YFeGe in P4/nmm by LDA (remark: doubtful: it includes the strain energy of another functional's geometry) → formation energy from the elements -0.7 eV atom⁻¹
SrMgCdSi2 in P4_2/mmc by LDA → formation energy from the elements -0.3 eV atom⁻¹
SnSi8C in R3m by revTPSS (remark: doubtful: it includes the strain energy of another functional's geometry) → formation energy from the elements 0.3 eV atom⁻¹
NiZn2Ga in P6_3/mmc by OFR2 → formation energy from the elements -0.2 eV atom⁻¹
La2SnO in P4/nmm by SevenNet-0 (machine-learned potential) → formation energy from the elements -1.9 eV atom⁻¹
Hf3Ir in Pm-3n by GGA-PBEsol → formation energy from the elements -0.5 eV atom⁻¹
LaIr2Ga2 in P4/nmm by PET-OMat-S (machine-learned potential) → formation energy from the elements -0.7 eV atom⁻¹
BaSrAu3Pb4As in Pmm2 by SevenNet-0 (machine-learned potential) → formation energy from the elements -0.4 eV atom⁻¹
ZnSc2Se4 in R3m by rev-vdW-DF2 → formation energy from the elements -1.3 eV atom⁻¹
TiVS2Se2 in P-3m1 by r2SCAN+rVV10 → formation energy from the elements -1.2 eV atom⁻¹
Mg3SiS2F6 in P-3m1 by rev-vdW-DF2 → formation energy from the elements -2.6 eV atom⁻¹
GeTi4C4Sn in I-4 by r²SCAN → formation energy from the elements 0.0 eV atom⁻¹